Calculated properties

With r2SCAN on r2SCAN+rVV10 geometries, we obtain for an O atom (in C4H10AlO4; bonded to H and O; accepting an H bond from O, donating an H bond to O) of the adsorbed product of the step O-AlMe(OiPr)* + O3 → O-Al(OiPr)(CH2-OOOH)* (earlier: AlMe2(OiPr) monomer binds at O-H and loses Me as CH4) on (101) face of alpha-cristobalite SiO2 carrying 4.9 hydroxyls per square nanometre as single silanols (coverage 0.61 per nm²) (remark: the product may have lower forms; less sure, as electrons probably drifted into a level that the hole pulls down) an O Bader charge (core-hole state, incl. hole charge) of -0.58 e and a change in adsorbate Bader electron population from the ground state to the core-hole state (overestimates electron transfer) of 0.14.

With r2SCAN on r2SCAN+rVV10 geometries, we obtain for a surface O atom (bonded to 2 Al, and to Si of the adsorbate; 0.4 Å above the adsorbate-free surface's top heavy atom) beside reacted SiHMe3 (split into C2H7Si (on Al and O) and CH3 (on Al)) on bare (0001) surface of α-Al2O3 (coverage 0.73 per nm²) (remark: other products may be lower) an O Bader charge (ground state) of -1.67 e and an O Bader charge (core-hole state, incl. hole charge) of -0.98 e.

Calculations on In on Hf's site next to a vacancy of O in monoclinic HfO2 (space group P21/c) (charge -1, on the O site with 3 Hf at 2.04 to 2.14 Å) with r2SCAN yield a Bader charge of one O atom 2.9 Å from the defect center of -1.32 e, a Bader charge of one O atom 3.0 Å from the defect center (lower value of the 2 types at that distance) of -1.38 e, an average Bader charge of 2 O atoms 3.0 Å from the defect center (higher-valued of 2 types at that distance) of -1.31 e, a Bader charge of one O atom 3.1 Å from the defect center of -1.36 e, a q_Bader(O) averaged over 2 atoms 3.6 Å from the defect center of -1.31 e and a Bader charge of one O atom 3.7 Å from the defect center of -1.36 e.